When Al as a dilute alloying solute in Cr₃Si₄ [I4/mmm, tetragonal] is calculated with r2SCAN, the heat of solution of Al on Si's site is -0.14 eV, the heat of solution of Al on Si's site at saturation is 0.17 eV and the change of volume by one atom of Al on Si's site is 2.1 Å³.